Computed values

Formula, Symmetry, System, Theory, DOS within ~0.4 eV of EF [states/eV per atom]
TiAl3, #139, "gold dopant on an aluminum site (site 5 of 5), dopant: Au, 8.33%", HSE06, 0.370
HfNb2Mo, F-43m, -, r2SCAN+SOC, 1.361
gamma-TiAl, P4/mmm, "K substituting for Ti, 1 in 16", PBEsol, 0.901
ordered TaWS0.5Se3.5, #6, "scandium dopant on a tungsten site (next to 2 S and 4 Se), 1 out of 8", r2SCAN+rVV10, 0.382
TaNb2WS8, #25, -, rev-vdW-DF2, 0.546
ordered Ta0.2Nb0.8W, #123, "neutral niobium-on-tungsten antisite (site 2 of 3), 40-atom supercell", BEEF-vdW, 0.782
YScAgIn, #216, "neutral silver vacancy, 32-atom supercell", r2SCAN, 0.738
Pd9AuSn2, P4/mmm, "neutral Pd vacancy (site 1 of 4), 24-atom cell", PBEsol, 0.748